Calculated properties

At the RPBE ΔSCF on r²SCAN+rVV10 geometries level, a C atom (bonded to 4 C) of intact adsorbed tBuCOOH on p(2×1)-O/Mo(110) (0.5 ML, threefold hollow) (coverage 0.89 × 10¹⁴ cm⁻²) (remark: not checked against measurements; the hole is probably overscreened in this small cell) shows a core-level C 1s binding-energy shift (relative to C bonded to 4 C in gaseous tBuCOOH, after adding the adsorbate-free surface's work function) of -0.43 eV.

At the PBEsol ΔSCF on r²SCAN+rVV10 geometries level, a C atom (bonded to 3 H and N; one of 6 alike) of intact adsorbed ZrCp(NMe2)3 on amorphous Si3N4 with NH2 and NH surface densities of 4.3 and 4.3 nm⁻², respectively (coverage 0.86 × 10¹⁴ cm⁻²) (remark: not checked against measurements; one small patch, and a learned potential made the glass; the surface is metastable, as it has a lower form; partly dissociated, with a bond stretched by over 18%; a bond of the surface opens) shows a carbon 1s binding energy minus that of carbon bonded to 3 hydrogen atoms and one nitrogen atom in gaseous ZrCp(NMe2)3 of -0.76 eV.

At the HSE06 ΔSCF on r²SCAN+rVV10 geometries level, a C atom (in C6H15O3Si; bonded to 2 H, O and C; one of 3 alike) of the adsorbed product of the step Si-H* + Si(OEt)4 → Si-Si(OEt)3* + EtOH on hydrogen-passivated Si(100)-2×1 surface with a single H on every dimer atom (coverage 0.85 × 10¹⁴ cm⁻²) (remark: not checked against measurements; the product may have lower forms) shows a core-level C 1s binding-energy shift (relative to C bonded to 2 H, O and C in gaseous Si(OEt)4) of -0.96 eV.

According to r²SCAN ΔSCF on r²SCAN+rVV10 geometries, a C atom (bonded to H and 2 C; one of 5 alike) of intact adsorbed aniline on bare AlN(10-10) (coverage 1.08 per nm²) (remark: not checked against measurements) has a core-level C 1s binding-energy shift (relative to C bonded to H and 2 C in gaseous aniline, 1.39 and 1.40 Å from its heavy neighbours) of 0.47 eV, an initial-state part of the C 1s shift (relative to C bonded to H and 2 C in gaseous aniline, 1.39 and 1.40 Å from its heavy neighbours) of 1.71 eV and a final-state (screening) part of the C 1s shift (relative to C bonded to H and 2 C in gaseous aniline, 1.39 and 1.40 Å from its heavy neighbours) of -1.24 eV.

At the RPBE ΔSCF on r²SCAN+rVV10 geometries level, a C atom (in CH3; bonded to 3 H, and to 3 Rh of the surface) of reacted GaMe3 (split into CH3Ga (on Rh) and 2 × CH3 (on Rh)) on bare Rh(111) (coverage 1.01 per nm²) (remark: not checked against measurements; other products may be lower) shows a ΔBE(C 1s) vs. C bonded to 3 H and Ga in GaMe3(g) (adsorbate-free surface work function added) of -0.44 eV.

According to RPBE ΔSCF on r²SCAN+rVV10 geometries, a C atom (bonded to O and Ru, and to 3 Ru of the surface; one of 3 alike) of intact adsorbed tricarbonyl(1,3-cyclohexadiene)ruthenium on clean Ru(0001) surface (coverage 0.99 × 10¹⁴ cm⁻²) (remark: not checked against measurements; at best metastable, as a reacted form is lower) has a core-level C 1s binding-energy shift (relative to C bonded to O and Ru in gaseous Ru(chd)(CO)3, after adding the adsorbate-free surface's work function) of -2.47 eV.

At the PBEsol ΔSCF on r²SCAN geometries level, the carbon–nitrogen complex (C_{O}–N_{O}) in HfZrO4 (HZO) (Pc, No. 7) (polar orthorhombic phase, Hf and Zr in alternate (001) planes, charge +1, on the O site with 2 Hf at 2.12 to 2.24 Å and 2 Zr at 2.15 to 2.26 Å and the O site with 2 Hf at 2.13 to 2.25 Å and 2 Zr at 2.13 to 2.26 Å, atom: C with 1 N at 1.32 Å, 2 Zr at 2.20 to 2.23 Å and 2 Hf at 2.52 to 2.88 Å, part of the defect) (remark: such values missed their lab check) shows a C 1s core-level binding energy shift relative to substitutional C on the O site in charge state -2 of 4.40 eV.

According to r²SCAN ΔSCF on r²SCAN+rVV10 geometries, a C atom (bonded to H and 2 N; C-N 1.33 to 1.34 Å) of intact adsorbed 1,2,4-triazole on OH-terminated m-HfO2(-111) (terminal OH: 2.3 nm⁻², bridging OH: 2.3 nm⁻²) (coverage 0.76 × 10¹⁴ cm⁻²) (remark: not checked against measurements) has a core-level C 1s binding-energy shift (relative to C bonded to H and 2 N in gaseous triazole, 1.32 and 1.36 Å from its heavy neighbours) of -0.48 eV, an initial-state part of the C 1s shift (relative to C bonded to H and 2 N in gaseous triazole, 1.32 and 1.36 Å from its heavy neighbours) of 0.87 eV and a final-state (screening) part of the C 1s shift (relative to C bonded to H and 2 N in gaseous triazole, 1.32 and 1.36 Å from its heavy neighbours) of -1.35 eV.

At the PBEsol ΔSCF on r²SCAN+rVV10 geometries level, a C atom (bonded to 2 C and N) of intact adsorbed aniline on pristine α-Al2O3(0001) (coverage 0.73 × 10¹⁴ cm⁻²) (remark: not checked against measurements) shows a C 1s core-level shift (CLS) referenced to C bonded to N and 2 C atoms in gas-phase PhNH2 of 0.55 eV.

At the PBEsol ΔSCF on r²SCAN+rVV10 geometries level, a C atom (bonded to 3 H and N; one of 2 alike) of intact adsorbed 1,3-dimethylimidazol-2-ylidene on amorphous SiO2 with a surface OH density of 4.1 nm⁻² (coverage 0.69 × 10¹⁴ cm⁻²) (remark: not checked against measurements; one small patch, and a learned potential made the glass; the surface is metastable, as it has a lower form; at best metastable, as a reacted form is lower) shows a core-level C 1s binding-energy shift (relative to C bonded to 3 H and N in gaseous IMe) of 0.42 eV.

At the r²SCAN ΔSCF on r²SCAN+rVV10 geometries level, a C atom (bonded to 2 H, C and Ga; one of 3 alike) of intact adsorbed GaEt3 on (2×2) phase of fcc-site O on Ir(111) at 1/4 ML coverage (coverage 0.98 × 10¹⁴ cm⁻²) (remark: not checked against measurements; at best metastable, as a reacted form is lower) shows a core-level C 1s binding-energy shift (relative to C bonded to 2 H, C and Ga in gaseous GaEt3, after adding the adsorbate-free surface's work function) of -0.99 eV, an initial-state part of the C 1s shift (relative to C bonded to 2 H, C and Ga in gaseous GaEt3, after adding the adsorbate-free surface's work function) of 0.87 eV and a final-state (screening) part of the C 1s shift (relative to C bonded to 2 H, C and Ga in gaseous GaEt3, after adding the adsorbate-free surface's work function) of -1.86 eV.

According to PBEsol ΔSCF on r²SCAN+rVV10 geometries, a C atom (bonded to 2 F, and to O and Ga of the surface) of intact adsorbed CF2 on clean surface of InGaZnO4 in the amorphous phase (coverage 0.86 × 10¹⁴ cm⁻²) (remark: not checked against measurements; one small patch, and a learned potential made the glass; at best metastable, as a reacted form is lower; a bond of the surface opens) has a C 1s BE shift from C with 2 bonded F neighbors in CF2 vapor of -3.22 eV.

At the PBEsol ΔSCF on r²SCAN+rVV10 geometries level, a C atom (in CF; bonded to F, and to 2 Ru of the surface) of reacted CF2 (split into CF (on Ru) and F (on Al)) on clean RuAl(110) surface (coverage 1.00 × 10¹⁴ cm⁻²) (remark: not checked against measurements; other products may be lower) shows a C 1s binding energy shift relative to C bonded to 2 F in gas-phase CF2, with the work function of the adsorbate-free surface added of -7.66 eV.

At the r²SCAN ΔSCF level, the hydrogen–nitrogen complex (H_{i}–N_{i}) in 4H-silicon carbide (P6_3mc, No. 186) (4H polytype, charge 0, on the C site with 4 Si at 1.88 to 1.90 Å, atom: C with 1 H at 1.09 Å, 1 N at 1.41 Å and 2 Si at 1.81 Å, 1.1 Å from the defect) (remark: such values missed their lab check; it made C-H's shift too negative) shows a C 1s XPS chemical shift vs. the equivalent site in the defect-free crystal of 0.73 eV and a C 1s binding energy minus its site-averaged value in the defect-free lattice of 0.70 eV.

At the r²SCAN ΔSCF on r²SCAN+rVV10 geometries level, a C atom (bonded to H and 2 C; one of 3 alike) of intact adsorbed pyridine on clean Si-Co-Si trilayer-terminated CoSi2(111) (coverage 0.91 × 10¹⁴ cm⁻²) (remark: not checked against measurements) shows a core-level C 1s binding-energy shift (relative to C bonded to H and 2 C in gaseous pyridine, 1.39 and 1.39 Å from its heavy neighbours, after adding the adsorbate-free surface's work function) of -0.40 eV, an initial-state part of the C 1s shift (relative to C bonded to H and 2 C in gaseous pyridine, 1.39 and 1.39 Å from its heavy neighbours, after adding the adsorbate-free surface's work function) of 2.16 eV and a final-state (screening) part of the C 1s shift (relative to C bonded to H and 2 C in gaseous pyridine, 1.39 and 1.39 Å from its heavy neighbours, after adding the adsorbate-free surface's work function) of -2.56 eV.

At the RPBE ΔSCF on r²SCAN+rVV10 geometries level, a C atom (in C6H7; bonded to 3 H and C) of reacted Pt(MeCp)Me3 (split into C3H9Pt (on Si and Ti) and C6H7 (on Ti)) on bare C54-TiSi2(001) (coverage 0.64 per nm²) (remark: not checked against measurements; the thin slab distorts; the surface is metastable, as it has a lower form; other products may be lower) shows a core-level C 1s binding-energy shift (relative to C bonded to 3 H and C in gaseous Pt(MeCp)Me3, after adding the adsorbate-free surface's work function) of -1.83 eV.

At the PBEsol ΔSCF on r²SCAN+rVV10 geometries level, a C atom (in C2H5O; bonded to 3 H and C) of reacted EtOH (split into C2H5O (on Zn) and H (on O)) on hydroxyl-terminated wurtzite ZnO(0001) with bridging OH at a surface density of 5.6 nm⁻² (coverage 0.92 × 10¹⁴ cm⁻²) (remark: not checked against measurements; the slab has an unscreened polarization field; other products may be lower) shows a core-level C 1s binding-energy shift (relative to C bonded to 3 H and C in gaseous EtOH) of -2.54 eV.

According to RPBE ΔSCF on r²SCAN+rVV10 geometries, a C atom (in C4H12N, which has no bond to the surface; bonded to 3 H and C) of reacted BuNH2 (turned into C4H12N (with H from the slab, with no bond to the surface)) on TiN(111), with a full layer of O in the places of the next N, and H on one O in three (coverage 1.08 per nm²) (remark: not checked against measurements; an idealized termination; other products may be lower; the hole is probably overscreened in this small cell; a charge-transfer final state, so the main line may lie higher) has a core-level C 1s binding-energy shift (relative to C bonded to 3 H and C in gaseous BuNH2, after adding the adsorbate-free surface's work function) of -1.03 eV.

At the RPBE ΔSCF on r²SCAN+rVV10 geometries level, a C atom (bonded to H and 2 C, and to Ni of the surface; one of 2 alike) of intact adsorbed pyridine on clean NiSi(010) slab (Miller indices referred to the Pnma cell with b shortest) (coverage 0.89 × 10¹⁴ cm⁻²) (remark: not checked against measurements; the thin slab distorts; the surface is metastable, as it has a lower form) shows a core-level C 1s binding-energy shift (relative to C bonded to H and 2 C in gaseous pyridine, 1.39 and 1.39 Å from its heavy neighbours, after adding the adsorbate-free surface's work function) of -1.85 eV.

At the HSE06 ΔSCF on r²SCAN+rVV10 geometries level, a C atom (in C5H7O2; bonded to 3 H and C; one of 2 alike) of reacted acetylacetone (enol) (split into C5H7O2 (on In) and H (on O)) on clean In2O3(111) (bixbyite, space group Ia-3) (coverage 0.56 × 10¹⁴ cm⁻²) (remark: not checked against measurements; other products may be lower) shows a C 1s binding energy shift relative to C bonded to 3 H and C in gas-phase Hacac (1.49 Å from its heavy neighbor) of -0.92 eV.

According to r²SCAN ΔSCF on r²SCAN+rVV10 geometries, a C atom (bonded to H and 2 C, and to Cu of the surface; one of 2 alike) of intact adsorbed benzaldehyde on clean Cu(111) surface (coverage 1.14 × 10¹⁴ cm⁻²) (remark: not checked against measurements) has a core-level C 1s binding-energy shift (relative to C bonded to H and 2 C in gaseous benzaldehyde, 1.38 and 1.39 Å from its heavy neighbours, after adding the adsorbate-free surface's work function) of -1.41 eV, an initial-state part of the C 1s shift (relative to C bonded to H and 2 C in gaseous benzaldehyde, 1.38 and 1.39 Å from its heavy neighbours, after adding the adsorbate-free surface's work function) of 1.45 eV and a final-state (screening) part of the C 1s shift (relative to C bonded to H and 2 C in gaseous benzaldehyde, 1.38 and 1.39 Å from its heavy neighbours, after adding the adsorbate-free surface's work function) of -2.86 eV.